Pd8AuP2 (C2/m) by DFT (r2SCAN) -> perceptual lightness L* 79, color coordinate a* 0.00, CIELAB yellow-blue coordinate b* 3, chroma in the CIE L*a*b* colour space 3
SnNb3S6 (P6_322) by DFT (r2SCAN) -> perceptual lightness L* 68, color coordinate a* 1, CIELAB yellow-blue coordinate b* 0.00, chroma in the CIE L*a*b* colour space 2
CaNiGe (P2_1/c) by DFT (r2SCAN) -> perceptual lightness L* 77, color coordinate a* 3, CIELAB yellow-blue coordinate b* 3, chroma in the CIE L*a*b* colour space 4
Hf4SiN2 (Cmcm) by DFT (r2SCAN) -> perceptual lightness L* 76, color coordinate a* -1, CIELAB yellow-blue coordinate b* 8, chroma in the CIE L*a*b* colour space 8
V4SiC2 (Cmcm) by DFT (r2SCAN) -> perceptual lightness L* 78, color coordinate a* 1, CIELAB yellow-blue coordinate b* 7, chroma in the CIE L*a*b* colour space 7
Y4ZnSe2S (P2/m) by DFT (r2SCAN) -> perceptual lightness L* 68, color coordinate a* 1, CIELAB yellow-blue coordinate b* 10, chroma in the CIE L*a*b* colour space 10
Ag2ZnAl3 (P4/mmm) by DFT (r2SCAN) -> perceptual lightness L* 91, color coordinate a* -1, CIELAB yellow-blue coordinate b* 2, chroma in the CIE L*a*b* colour space 3
Y2NiPt3Ge4 (P-4m2) by DFT (r2SCAN) -> perceptual lightness L* 75, color coordinate a* 8, CIELAB yellow-blue coordinate b* 5, chroma in the CIE L*a*b* colour space 10
La2IrPt (P2_1/m) by DFT (r2SCAN) -> perceptual lightness L* 79, color coordinate a* -1, CIELAB yellow-blue coordinate b* -1, chroma in the CIE L*a*b* colour space 2
La2Ir4PdGe3 (P-4m2) by DFT (r2SCAN) -> perceptual lightness L* 77, color coordinate a* 0.00, CIELAB yellow-blue coordinate b* 4, chroma in the CIE L*a*b* colour space 4
Mg3Ag2Ga4 (C2/m) by DFT (r2SCAN) -> perceptual lightness L* 86, color coordinate a* -1, CIELAB yellow-blue coordinate b* -3, chroma in the CIE L*a*b* colour space 3
HfNbB4 (Immm) by DFT (r2SCAN) -> perceptual lightness L* 78, color coordinate a* 3, CIELAB yellow-blue coordinate b* 9, chroma in the CIE L*a*b* colour space 10